DFT results

crystal  case  method  remark  Ea relative to separately adsorbed reactants [eV]
reaction Ru(EtCp)(dmpd)* + H* → Ru(dmpd)* + EtCpH* on Ru(0001) precovered with 5.0 H per nm²  1.59 nm² cell, EtCpH: 1-ethylcyclopentadiene, dmpd: 2,4-dimethylpentadienyl  RPBE//rev-vdW-DF2  the search may have missed a lower arrangement of the layer; the path may rise further; only an estimate, as no saddle converged  1.04
the reaction NH3* + I* → NH2* + HI* on Rh(111)  -  rev-vdW-DF2  this method missed its lab check; only an estimate, as no saddle converged  2.62
step in which adsorbed HCOOH and adsorbed F react to give adsorbed HCOO and adsorbed HF on Mo(111)  -  optB88-vdW//rev-vdW-DF2  the same calculation in rev-vdW-DF2 missed its lab check  0.52
conversion of surface-bound cyclo[C(CHCH₂)CHCHCHCH] to cyclo[C(CHCH)CHCHCHCH] by O adatoms, with OH* as co-product, on Ir(211)  -  r2SCAN+rVV10//rev-vdW-DF2  the same calculation in rev-vdW-DF2 missed its lab check  1.55
the reaction acac* + NH3* → Hacac* + NH2* on Cu(111)  Hacac: acetylacetone (enol), acac: acetylacetonate  r2SCAN+rVV10//rev-vdW-DF2  the same calculation in rev-vdW-DF2 missed its lab check; a lower minimum lies just before the saddle  0.97